compound, symmetry, system, theory, result, experimental value
smirnite (Bi₂O₂(TeO₃)), -, "gap: HSE06, wavelength: 633, thickness: 500", "an independent-particle absorption spectrum (r2SCAN, shifted to HSE06's gap)", computed absorption onset offset E_onset − Eg 0.19 eV; real part of the complex refractive index at 633 nm 2.26; birefringence at 633 nm 0.059, "refractive index 2.35 (smirnite, at 589 nm, least principal value)"
Cd2Zn2TeSe3, C2, -, "an independent-particle absorption spectrum (r2SCAN, shifted to HSE06's gap)", computed absorption onset offset E_onset − Eg 0.07 eV; birefringence at 589 nm 0.023; real part of the complex refractive index at 589 nm 2.82, -